Simulation summary

hexagonal gallium(III) nitride (P6₃mc), Co substituting for Ga at a c-type threading screw dislocation (TSD), b = [0001], line direction [0001], lowest-energy core found, one defect every 10.4 Å along the line by DFT-r2SCAN → nearest-neighbour distance of Co in the bulk, charge state -1 2.01 Å, Löwdin partial charge of Co in the bulk for the -1 charge state 1.22 e, Hirshfeld magnetic moment of Co in the bulk in charge state -1 2.50 μ_B
Co_i in amorphous TiSi₂O₆, in the 0 charge state, mean over the most stable site of each cell by DFT-r2SCAN (remark: this method missed its lab check; a learned potential made the glass; charge or spin leaves the guest in some cells) → minimum interatomic distance to Co 1.88 Å